Task: estimate the r2SCAN result for an O atom (neighbours Ga at 1.79 Å (which has 3 O), In at 2.11 Å (5 O), In at 2.29 Å (5 O); 2.33 Å from the defect) at an O vacancy holding one H (charge +1; as H on metal; the missing O was bonded to 2 In, 1 Ga and 1 Zn; nearest metals Ga at 1.6 Å, Zn at 2.0 Å, In at 2.2 Å, In at 2.6 Å and Zn at 3.3 Å) in a-InGaZnO4 obtained at a quenching rate of 3 K ps⁻¹ (remark: not checked against measurements; a learned potential made the glass; without the cell's charged background, about 0.2 eV higher per unit of positive charge; with the core hole its sign may differ).
Answer: ΔEB(O 1s, initial state) with respect to the pristine-film O average -0.01 eV and ΔEB(O 1s, initial state) with respect to the same site in the defect-free cell 0.64 eV